We ran HSE on GaAl5SbAs5 (space group Pmm2, orthorhombic) (shear strain of +1.5% between the [100] and [010] directions) and found that its mean nearest-neighbour distance is 2.481 Å, its minimum first-shell distance around Al is 2.468 Å and its distance from Al to its farthest first-shell neighbor is 2.611 Å.

When Pb7Bi2 (space group P-31m, trigonal) ((0001) plane strained biaxially by -2.4%, remaining dimensions unchanged) is calculated with r²SCAN (remark: doubtful: the k-mesh, or the interpolation on it, may be too coarse), the mean nearest-neighbour distance is 3.462 Å, the minimum first-shell distance around Pb is 3.461 Å and the distance from Pb to its farthest first-shell neighbor is 3.499 Å.

When SnSi5C6 (space group R3, rhombohedral) (ε = -3% along [0001], all other strain components zero) is calculated with r²SCAN, the mean nearest-neighbour distance is 1.882 Å, the minimum first-shell distance around Si is 1.847 Å and the distance from Si to its farthest first-shell neighbor is 1.948 Å.

We ran r²SCAN on Ti4GeC2P (space group P-6m2, hexagonal) (ε = +1% along [11-20], all other strain components zero) and found that its mean nearest-neighbour distance is 2.265 Å, its minimum first-shell distance around Ge is 2.750 Å and its distance from Ge to its farthest first-shell neighbor is 2.753 Å.

We ran HSE on Ba2HfSe4 (space group P21/m, monoclinic) (shear strain of +2.25% between the [100] and [010] directions) and found that its mean nearest-neighbour distance is 2.712 Å, its minimum first-shell distance around Ba is 3.283 Å and its distance from Ba to its farthest first-shell neighbor is 3.907 Å.

We ran r2SCAN+rVV10 on V2Sn3S2Se8 (space group P3m1, trigonal) (in the unit cell of Ta2Sn3S2Se8) and found that its mean nearest-neighbour distance is 2.599 Å and its avg. NN distance at the V site (6 neighbors) is 2.533 Å.

When NaSrSb (space group P63/mmc, hexagonal) (ε = +1% along [1-100], all other strain components zero) is calculated with HSE, the mean nearest-neighbour distance is 3.336 Å, the minimum first-shell distance around Sb is 3.278 Å and the distance from Sb to its farthest first-shell neighbor is 3.738 Å.

When PtPd2Ni6 (space group C2/m, monoclinic) (in the unit cell of PtPd2Cu6) is calculated with GGA-PBEsol, the mean nearest-neighbour distance is 2.547 Å and the avg. NN distance at the Ni site (12 neighbors) is 2.605 Å.

We ran r²SCAN on Mg2Cd3Se3Te2 (space group R3m) (-4.5% biaxial strain in the (10-10) plane, other dimensions held) and found that its mean nearest-neighbour distance is 2.580 Å, its minimum first-shell distance around Mg is 2.486 Å and its distance from Mg to its farthest first-shell neighbor is 2.671 Å.

We ran HSE on ScAgSe2 (space group P3m1, trigonal) (in the unit cell of ScAgS2) and found that its mean nearest-neighbour distance is 2.518 Å and its average distance from the Se site to its first coordination shell is 2.603 Å.

We ran r²SCAN on Nb2Ni7 (space group C2/m) (+1.5% shear strain between [100] and [010]) and found that its mean nearest-neighbour distance is 2.375 Å, its minimum first-shell distance around Nb is 2.616 Å and its distance from Nb to its farthest first-shell neighbor is 3.338 Å.

When BaMnSb2O8 (space group C2/m, monoclinic) (uud spin arrangement) is calculated with GGA-PBEsol, the mean nearest-neighbour distance is 1.942 Å.